Calculated properties

We ran rigid-ion Morse (force field) on Mn3NiTi2O8 (R-3m) (remark: not the ground state) and found that its polycrystalline transverse sound velocity is 3.825 km/s and its Debye temperature from elastic constants is 563.8 K.